Simulation summary

monoclinic Br₃IrY₃ (P2₁/m) | r²SCAN+rVV10 | transport spin polarisation Pt (negative for minority spin) 0.0 % | root-mean-square Fermi speed ⟨v_F²⟩^(1/2) 2.54 10⁵ m/s | lowest Drude plasma frequency in any crystal direction 0.27 eV | product of bulk resistivity and electron mean free path 60.7 10⁻¹⁶ Ω m² | ρλ along the best axis 26.8 10⁻¹⁶ Ω m² | largest principal plasma frequency 2.24 eV
CsMgH3 (R-3m), carriers: holes | PBEsol, with HSE06's band energies | hole mobility along the highest-mobility axis (full matrix elements) 39 cm²/Vs | basal-plane hole mobility (tetragonal, trigonal or hexagonal crystal) 18 cm²/Vs | hole mobility parallel to the c axis of a uniaxial crystal 39 cm²/Vs | weighted hole mobility μ(m*_DOS/me)^(3/2) 140 cm²/Vs | τm (holes) 17 fs | absolute value of the Seebeck coefficient S at p = 10¹⁸ cm⁻³ (p-type, same model) 590 μV/K
thortveitite-type As₂Ca₂O₇ | G0W0 from r²SCAN (with r²SCAN's spin-orbit coupling added) | calculated smallest direct gap from G0W0 with spin-orbit coupling 6.99 eV | calculated difference between the direct and fundamental band gaps (G0W0+SOC) 0.00 eV
orthorhombic CsN₂O₆Tl (Pmm2), gap: HSE06, wavelength: 589, thickness: 500 | DFT-r2SCAN | calculated Kane energy EP of the lowest direct interband transition 0.00 eV